{"formula": "Hf5Sn4", "sg": "P6_3/mcm", "case": "r2SCAN structure", "xc": "hybrid DFT (HSE06)", "ballistic conductance per area (across the (0001) plane) [×10¹⁵ S/m²]": 0.427, "ballistic conductance per area (across the (10-10) plane) [×10¹⁵ S/m²]": 0.266, "ballistic conductance per area (across the (11-20) plane) [×10¹⁵ S/m²]": 0.270, "ballistic conductance per area (across the (10-11) plane) [×10¹⁵ S/m²]": 0.384}
{"formula": "T2-phase Ta5GeB2", "case": "r2SCAN structure", "xc": "DFT (r2SCAN)", "ballistic conductance per area (across the (001) plane) [×10¹⁵ S/m²]": 0.360, "ballistic conductance per area (across the (100) plane) [×10¹⁵ S/m²]": 0.407, "ballistic conductance per area (across the (110) plane) [×10¹⁵ S/m²]": 0.399, "ballistic conductance per area (across the (101) plane) [×10¹⁵ S/m²]": 0.396, "ballistic conductance per area (across the (111) plane) [×10¹⁵ S/m²]": 0.396}
{"formula": "Au3Cd5", "sg": "I4/mcm", "case": "r2SCAN structure", "xc": "hybrid DFT (HSE06)", "ballistic conductance per area (across the (001) plane) [×10¹⁵ S/m²]": 0.339, "ballistic conductance per area (across the (100) plane) [×10¹⁵ S/m²]": 0.319, "ballistic conductance per area (across the (110) plane) [×10¹⁵ S/m²]": 0.292, "ballistic conductance per area (across the (101) plane) [×10¹⁵ S/m²]": 0.325, "ballistic conductance per area (across the (111) plane) [×10¹⁵ S/m²]": 0.323}
{"formula": "W2OsB2", "sg": "Pnnm", "case": "r2SCAN structure, axes c < a < b", "xc": "hybrid DFT (HSE06)", "ballistic conductance per area (across the (111) plane) [×10¹⁵ S/m²]": 0.578}
{"formula": "B2 RhAl", "sg": "Pm-3m", "xc": "DFT (r2SCAN)", "remark": "not checked against measurements", "ballistic conductance per area (across the (001) plane) [×10¹⁵ S/m²]": 0.470, "ballistic conductance per area (across the (110) plane) [×10¹⁵ S/m²]": 0.413, "ballistic conductance per area (across the (111) plane) [×10¹⁵ S/m²]": 0.420, "ballistic conductance per area (mean over all planes) [×10¹⁵ S/m²]": 0.433}
{"formula": "YPd2Si2", "sg": "I4/mmm", "xc": "hybrid DFT (HSE06)", "remark": "not checked against measurements", "ballistic conductance per area (across the (001) plane) [×10¹⁵ S/m²]": 0.816, "ballistic conductance per area (across the (100) plane) [×10¹⁵ S/m²]": 0.553, "ballistic conductance per area (across the (110) plane) [×10¹⁵ S/m²]": 0.536, "ballistic conductance per area (across the (101) plane) [×10¹⁵ S/m²]": 0.617, "ballistic conductance per area (across the (111) plane) [×10¹⁵ S/m²]": 0.562, "ballistic conductance per area (mean over all planes) [×10¹⁵ S/m²]": 0.659}
{"formula": "NbNiAs", "sg": "Pnma", "case": "r2SCAN structure, axes b < a < c", "xc": "hybrid DFT (HSE06)", "ballistic conductance per area (across the (111) plane) [×10¹⁵ S/m²]": 0.140}
{"formula": "IrIn3", "sg": "P4_2/mnm", "case": "r2SCAN structure", "xc": "LAK", "ballistic conductance per area (across the (001) plane) [×10¹⁵ S/m²]": 0.162, "ballistic conductance per area (across the (100) plane) [×10¹⁵ S/m²]": 0.139, "ballistic conductance per area (across the (110) plane) [×10¹⁵ S/m²]": 0.134, "ballistic conductance per area (across the (101) plane) [×10¹⁵ S/m²]": 0.144, "ballistic conductance per area (across the (111) plane) [×10¹⁵ S/m²]": 0.143}
{"formula": "AuCu3-type ScIn3", "sg": "Pm-3m", "case": "r2SCAN structure", "xc": "r²SCAN+SOC", "ballistic conductance per area (across the (001) plane) [×10¹⁵ S/m²]": 0.670, "ballistic conductance per area (across the (110) plane) [×10¹⁵ S/m²]": 0.666, "ballistic conductance per area (across the (111) plane) [×10¹⁵ S/m²]": 0.654}
{"formula": "La3HfBi5", "sg": "P6_3/mcm", "case": "r2SCAN structure", "xc": "r²SCAN+SOC", "remark": "without dispersion, so weakly bound layers or chains may lie too far apart", "ballistic conductance per area (across the (0001) plane) [×10¹⁵ S/m²]": 0.290, "ballistic conductance per area (across the (10-10) plane) [×10¹⁵ S/m²]": 0.0915, "ballistic conductance per area (across the (11-20) plane) [×10¹⁵ S/m²]": 0.0922, "ballistic conductance per area (across the (10-11) plane) [×10¹⁵ S/m²]": 0.250}
{"formula": "AuGa", "sg": "Pnma", "case": "r2SCAN structure, axes b < a < c", "xc": "hybrid DFT (HSE06)", "ballistic conductance per area (across the (111) plane) [×10¹⁵ S/m²]": 0.568}
{"formula": "KCu4Se3", "sg": "P4/mmm", "case": "r2SCAN structure", "xc": "LAK", "ballistic conductance per area (across the (001) plane) [×10¹⁵ S/m²]": 0.107, "ballistic conductance per area (across the (100) plane) [×10¹⁵ S/m²]": 0.283, "ballistic conductance per area (across the (110) plane) [×10¹⁵ S/m²]": 0.268, "ballistic conductance per area (across the (101) plane) [×10¹⁵ S/m²]": 0.270, "ballistic conductance per area (across the (111) plane) [×10¹⁵ S/m²]": 0.261}
{"formula": "Lu3SnC", "sg": "Pm-3m", "case": "r2SCAN structure", "xc": "r²SCAN+SOC", "ballistic conductance per area (across the (001) plane) [×10¹⁵ S/m²]": 0.389, "ballistic conductance per area (across the (110) plane) [×10¹⁵ S/m²]": 0.348, "ballistic conductance per area (across the (111) plane) [×10¹⁵ S/m²]": 0.345}
{"formula": "La3Tl5", "sg": "Cmcm", "case": "r2SCAN structure, axes b < a < c", "xc": "r²SCAN+SOC", "ballistic conductance per area (across the (111) plane) [×10¹⁵ S/m²]": 0.193}
{"formula": "6R-CaGe2", "sg": "R-3m", "case": "r2SCAN structure", "xc": "hybrid DFT (HSE06)", "ballistic conductance per area (across the (0001) plane) [×10¹⁵ S/m²]": 0.0608, "ballistic conductance per area (across the (10-10) plane) [×10¹⁵ S/m²]": 0.0731, "ballistic conductance per area (across the (11-20) plane) [×10¹⁵ S/m²]": 0.0725, "ballistic conductance per area (across the (10-11) plane) [×10¹⁵ S/m²]": 0.0734}
{"formula": "Ru3Al2B2", "sg": "Cmmm", "case": "r2SCAN structure, axes c < a < b", "xc": "DFT (r2SCAN)", "ballistic conductance per area (across the (111) plane) [×10¹⁵ S/m²]": 0.554}
{"formula": "BaIn", "sg": "Cmcm", "case": "r2SCAN structure, axes c < a < b", "xc": "r²SCAN+SOC", "ballistic conductance per area (across the (001) plane) [×10¹⁵ S/m²]": 0.122, "ballistic conductance per area (across the (100) plane) [×10¹⁵ S/m²]": 0.119, "ballistic conductance per area (across the (010) plane) [×10¹⁵ S/m²]": 0.106, "ballistic conductance per area (across the (110) plane) [×10¹⁵ S/m²]": 0.120, "ballistic conductance per area (across the (101) plane) [×10¹⁵ S/m²]": 0.129, "ballistic conductance per area (across the (011) plane) [×10¹⁵ S/m²]": 0.122}
{"formula": "CaNi4B", "sg": "P6/mmm", "case": "r2SCAN structure", "xc": "DFT (r2SCAN)", "ballistic conductance per area (across the (0001) plane) [×10¹⁵ S/m²]": 0.390, "ballistic conductance per area (across the (10-10) plane) [×10¹⁵ S/m²]": 0.425, "ballistic conductance per area (across the (11-20) plane) [×10¹⁵ S/m²]": 0.421, "ballistic conductance per area (across the (10-11) plane) [×10¹⁵ S/m²]": 0.450}
{"formula": "Ru2Si", "sg": "Pnma", "xc": "DFT (r2SCAN)", "remark": "not checked against measurements", "ballistic conductance per area (across the (111) plane) [×10¹⁵ S/m²]": 0.636, "ballistic conductance per area (mean over all planes) [×10¹⁵ S/m²]": 0.605}
{"formula": "blue gold (AuIn2)", "case": "r2SCAN structure", "xc": "DFT (r2SCAN)", "ballistic conductance per area (across the (001) plane) [×10¹⁵ S/m²]": 0.666, "ballistic conductance per area (across the (110) plane) [×10¹⁵ S/m²]": 0.667, "ballistic conductance per area (across the (111) plane) [×10¹⁵ S/m²]": 0.691}
{"formula": "Heusler Cu2ScAl", "case": "r2SCAN structure", "xc": "DFT (r2SCAN)", "ballistic conductance per area (across the (001) plane) [×10¹⁵ S/m²]": 0.571, "ballistic conductance per area (across the (110) plane) [×10¹⁵ S/m²]": 0.595, "ballistic conductance per area (across the (111) plane) [×10¹⁵ S/m²]": 0.636}
{"formula": "YRh2Si2", "sg": "I4/mmm", "xc": "RPBE", "remark": "not checked against measurements", "ballistic conductance per area (across the (001) plane) [×10¹⁵ S/m²]": 0.582, "ballistic conductance per area (across the (100) plane) [×10¹⁵ S/m²]": 0.431, "ballistic conductance per area (across the (110) plane) [×10¹⁵ S/m²]": 0.420, "ballistic conductance per area (across the (101) plane) [×10¹⁵ S/m²]": 0.453, "ballistic conductance per area (across the (111) plane) [×10¹⁵ S/m²]": 0.442, "ballistic conductance per area (mean over all planes) [×10¹⁵ S/m²]": 0.485}
{"formula": "FeB-type HfSi", "xc": "DFT (PBEsol)", "remark": "not checked against measurements", "ballistic conductance per area (across the (111) plane) [×10¹⁵ S/m²]": 0.249, "ballistic conductance per area (mean over all planes) [×10¹⁵ S/m²]": 0.245}
{"formula": "1T-Ta2CS2", "case": "r2SCAN structure", "xc": "DFT (r2SCAN)", "remark": "without dispersion, so weakly bound layers or chains may lie too far apart", "ballistic conductance per area (across the (0001) plane) [×10¹⁵ S/m²]": 0.0678, "ballistic conductance per area (across the (10-10) plane) [×10¹⁵ S/m²]": 0.466, "ballistic conductance per area (across the (11-20) plane) [×10¹⁵ S/m²]": 0.472, "ballistic conductance per area (across the (10-11) plane) [×10¹⁵ S/m²]": 0.446}